First-principles data

formula; space group; case; measured; functional; remark; hole conductivity effective mass (directional harmonic mean) [m0]
ScCr2AlO6; R3, no. 146; -; -; PBEsol+U; doubtful; 3.096
zincite (ZnO); -; under +2.25% shear between [11-20] and [1-100]; unstrained ZnO (wurtzite, P63mc): hole mass = 0.59 m_e; TASK; -; 0.836
AgAlSiS4; I-4, no. 82; -; -; MS0; -; 1.646
alpha-GeSe; Pnma, no. 62; -; -; r2SCAN; -; 1.156
skippenite (Bi2Se2Te); R-3m; -; -; rVV10; -; 0.170
Cs2ZnSi; Cmcm; -; -; LDA; -; 0.701
Li2MoO4; Fd-3m; -; -; MGGAC; doubtful; 1.944
CaBeAsH; P3m1, no. 156; lattice parameters set to CaBePH values; -; TASK; -; 0.562
Cd3Pb2Se5; Imm2, no. 44; -; -; PBEsol; -; 0.837
C7H6ClNO2; P-1; -; -; r2SCAN+D3(BJ); doubtful; 4.500
ordered Hg0.25Zn0.75S; P3m1, no. 156; -; -; r2SCAN; -; 0.498
C5FeO5; C2/c, no. 15; under 1.5 GPa pressure; -; rVV10; doubtful; 5.262